Simulation summary

Task: estimate the r2SCAN+U result for the (010) surface of beta-BiFeO3 (Pnma).
Answer: E_surf 0.90 J/m^2

Q: What does r2SCAN give for a neutral C vacancy defect in vanadium aluminum carbide MAX phase (P63/mmc)?
A: The total magnetic moment change ΔM upon vacancy formation is 0.00 μ_B.

Q: What does r2SCAN give for AgLu2Ni (P4/mmm)?
A: The modulus of rigidity (G) is 36 GPa and the elastic modulus (E) is 95 GPa.

Task: estimate the r2SCAN result for Ca2Ge3O8 (C2/m).
Answer: magnetic moment per atom 0.00 μB per atom

Task: estimate the r2SCAN, against HSE06's band edges result for interstitial Au in Mg2GeO4 (Fd-3m).
Answer: trap depth of the deepest defect level, relative to the nearest band edge 1.42 eV

Task: estimate the r2SCAN result for Ag24Mg7SnF48 (P-1) (remark: the magnetic order is undecided).
Answer: magnetic moment per atom 0.07 μB per atom

Task: estimate the r2SCAN result for tantalum tetratelluride (P4/ncc).
Answer: modulus of rigidity (G) 25 GPa and elastic modulus (E) 61 GPa

Task: estimate the the study of a defect (r2SCAN+rVV10, against HSE06's band edges) result for C at an interstitial site in Bi3O2S3 (I4/mmm).
Answer: defect formation energy at mid-gap under the most favorable growth conditions 2.36 eV and interstitial E_f at E_F = E_g/2 (elemental chemical potential) 1.77 eV

Q: What does G0W0 from r2SCAN (with r2SCAN's spin-orbit coupling added) give for Cd2Hg2Te5Zn (C2)?
A: The minimum vertical band gap from one-shot GW with spin-orbit coupling is 0.82 eV and the computed minimum direct gap minus fundamental gap from G0W0 with spin-orbit coupling is 0.00 eV.

Task: estimate the r2SCAN result for Sc3PtCu2 (P-3m1).
Answer: magnetic moment per atom 0.00 μB per atom

Task: estimate the r2SCAN result for Al7BN8 (Cm).
Answer: modulus of rigidity (G) 139 GPa and elastic modulus (E) 344 GPa

Task: estimate the HSE06 result for As2BeGe (I-42d).
Answer: magnetic moment per atom 0.00 μB per atom

Task: estimate the r2SCAN+rVV10 result for a neutral La vacancy defect in AuLa4Te3 (Pm-3m).
Answer: total magnetic moment change ΔM upon vacancy formation 0.00 μ_B

Q: What does HSE06 give for AgBiW2O8 (C2/m)?
A: The magnetic moment per atom is 0.00 μB per atom.

Q: What does r2SCAN give for Fe4Ga11Mn9 (Cmmm)?
A: The E_form is -0.12 eV/atom.

Q: What does r2SCAN+rVV10 give for AlAsGa2Te3 (Cm)?
A: The modulus of rigidity (G) is 27 GPa and the elastic modulus (E) is 67 GPa.

Task: estimate the HSE06 result for Ag2CdSiTe4 (I-4).
Answer: computed E_g (direct) 1.48 eV

Task: estimate the r2SCAN result for Cu3O5Sr2 (Cmmm).
Answer: modulus of rigidity (G) 58 GPa and elastic modulus (E) 149 GPa

Q: What does r2SCAN give for Rh3SnTe5 (P2/m)?
A: The magnetic moment per atom is 0.00 μB per atom.

Task: estimate the the study of a defect (r2SCAN, against HSE06's band edges) result for interstitial Cl in gamma-Y2Si2O7 (P21/c).
Answer: defect formation energy at mid-gap under the most favorable growth conditions 2.39 eV and interstitial E_f at E_F = E_g/2 (elemental chemical potential) 1.19 eV

Q: What does r2SCAN+U, scaled to measurement give for Sr2CaWO6 (P21/c)?
A: The E_em(Mn²⁺) from r²SCAN+U is 1.83 eV.

Q: What does r2SCAN give for Sr4V3O10 (I4/mmm) (remark: the magnetic order is undecided)?
A: The maximum magnetic moment on an individual atom is 0.86 μ_B and the unsigned degree of spin polarisation at E_F is 98 %.

Task: estimate the r2SCAN result for Ca3Ge3Zn2 (Cmcm).
Answer: magnetic moment per atom 0.00 μB per atom

Task: estimate the r2SCAN result for the (311) surface of spinel CuRh2S4 (Fd-3m).
Answer: E_surf 0.93 J/m^2